With ωB97X-D3(BJ), we obtain for the product complex of the gas-phase reaction Ru(cyclo[CHCHCHCHN])(EtCp) + Si(CH3)(OSiH3)3 → Ru(cyclo[CHCHCHCHN])(CH3) + Si(OSiH3)3(cyclo[C(CH2CH3)CHCHCHCH]) (singlet; second reactant: a molecular model of a methyl; surface modeled: a low-k organosilicate) a Ru-C distance (bond that the reaction breaks) of 2.21 Å, a Ru-C Mayer bond order (bond that the reaction breaks) of 1.15, a Si-C distance (bond that the reaction breaks) of 3.52 Å, a Si-C Mayer bond order (bond that the reaction breaks) of 0.00, a Ru-C distance (bond that the reaction forms) of 2.14 Å and a Ru-C Mayer bond order (bond that the reaction forms) of 0.91.
With ωB97X-D3(BJ), we obtain for the transition state of the gas-phase reaction Ru(EtCp)(dmpd) + Si(NH2)4 → Ru(EtCp)(NH2) + Si(NH2)3(CH(C(CH2)(CH3))2) (singlet path, step 2 of 2; second reactant: a molecular model of an amino group; surface modeled: silicon nitride; dmpd: 2,4-dimethylpentadienyl) (remark: another of the model's groups binds in the highest saddle, which may lie too low) a Ru-C distance (bond that the reaction breaks) of 2.55 Å, a Ru-C Mayer bond order (bond that the reaction breaks) of 0.24, a Si-N distance (bond that the reaction breaks) of 1.88 Å, a Si-N Mayer bond order (bond that the reaction breaks) of 0.85, a Ru-N distance (bond that the reaction forms) of 2.13 Å and a Ru-N Mayer bond order (bond that the reaction forms) of 0.49.
With ωB97X-D3(BJ), we obtain for the product complex of the gas-phase protolysis RuCp2 + CH3CH2OH → Ru(CH3CH2O)Cp + CpH (multiplicity: singlet) a Ru-C distance (bond that the reaction breaks) of 2.12 Å, a Ru-C Mayer bond order (bond that the reaction breaks) of 2.46, a H-O distance (bond that the reaction breaks) of 2.19 Å, a H-O Mayer bond order (bond that the reaction breaks) of 0.00, a Ru-O distance (bond that the reaction forms) of 2.04 Å and a Ru-O Mayer bond order (bond that the reaction forms) of 0.65.
With ωB97X-D3(BJ), we obtain for the gas-phase reaction Ru(cyclo[CHCHCHCHN])(EtCp) + C6H5OH → Ru(OC6H5)(cyclo[CHCHCHCHN]) + EtCpH (second reactant: a molecular model of a phenolic hydroxyl; surface modeled: an oxidised carbon mask, or a resist; EtCpH: 1-ethylcyclopentadiene) a Ru-C distance (reacting bond in the first reactant) of 2.16 Å, a Ru-C Mayer bond order (reacting bond in the first reactant) of 2.51, a Hirshfeld charge on the Ru in the first reactant of 0.31 e, a H-O distance (reacting bond in the second reactant) of 0.96 Å and a H-O Mayer bond order (reacting bond in the second reactant) of 0.96.